Crystal  System  Theory  Remark  Projectile kinetic energy at 35.3 fs [eV]  Projectile kinetic energy at 52.4 fs [eV]  Projectile kinetic energy at 123.2 fs [eV]  Projectile kinetic energy at 206.6 fs [eV]  Projectile kinetic energy at 290.3 fs [eV]  Projectile kinetic energy at 374.3 fs [eV]
clean Si(100)-p(2×2) (buckled dimers) + 10.2 Cl/nm²  one impact of a neutral 50 eV Ar atom, θi = 0°, aim point 0.1 Å off the centre of the largest gap between the top atoms, impact parameters 0.29 Å to Cl (1.1 Å below the top) and 0.60 Å to Si (3.0 Å below the top), T = 0 K, depth zero at the host's topmost atom and positive inward  r²SCAN molecular dynamics  one trajectory, not a mean  3.29  2.17  0.35  0.30  0.29  0.29